Calculated properties

[GGA-PBEsol] monoclinic KC2O2 (C2/m): bulk modulus = 16 GPa
[PET-OMat-S (machine-learned potential)] tetragonal Y2SiSe (P4/mmm): bulk modulus = 71 GPa
[GGA-PBEsol] cubic In4CdMgO8 (F-43m): bulk modulus = 140 GPa
[GGA-PBEsol] hexagonal NbCaB4 (P6/mmm): bulk modulus = 195 GPa
[PET-OMat-S (machine-learned potential)] cubic NaK2As (F-43m): bulk modulus = 16 GPa
[GGA-PBEsol] CaZn2In (P4/mmm): bulk modulus = 48 GPa
[SevenNet-0 (machine-learned potential)] hexagonal AgLaAs (P-6m2): bulk modulus = 74 GPa
[PET-OMAD-S (machine-learned potential)] tetragonal Ru2LaBaGe2 (P4mm): bulk modulus = 68 GPa
[MACE-MPA-0 (machine-learned potential)] tetragonal Ru3Ti5 (P4/mmm): bulk modulus = 189 GPa
[PET-OMAD-S (machine-learned potential)] monoclinic AuBS2 (P21): bulk modulus = 63 GPa
[GGA-PBEsol] SrBaSi (P42/mmc): bulk modulus = 25 GPa
[SevenNet-l3i5 (machine-learned potential)] rhombohedral Zn2Mg2CdSe5 (R3m): bulk modulus = 47 GPa
[LDA] rhombohedral GaGeBi (R-3m): bulk modulus = 51 GPa
[LDA] V3Zn (P4/mmm): bulk modulus = 186 GPa
[GGA-PBEsol] monoclinic scandium niobate (ScNbO4) (C2/m): bulk modulus = 164 GPa
[PET-OMAD-S (machine-learned potential)] trigonal Sr3Se2Te (P-3m1): bulk modulus = 41 GPa
[GGA-PBEsol] tetragonal MgCa2NSb (P4/mmm): bulk modulus = 67 GPa
[GGA-PBEsol] hexagonal ZnLu2C (P63/mmc): bulk modulus = 73 GPa
[HSE] trigonal Zn2Ag2MgSr (P-3m1): bulk modulus = 47 GPa
[HISS] hexagonal Ni2Nb (P6/mmm): bulk modulus = 220 GPa
[GGA-PBEsol] rhombohedral Sn2LaLiO6 (R3): bulk modulus = 134 GPa
[MACE-MPA-0 (machine-learned potential)] hexagonal PdTaSi (P-62m): bulk modulus = 210 GPa
[rVV10] ZrSnSe2Te2 (P3m1): bulk modulus = 31 GPa
[GGA-PBEsol] monoclinic ZnHg2Cd2S5 (Cm): bulk modulus = 64 GPa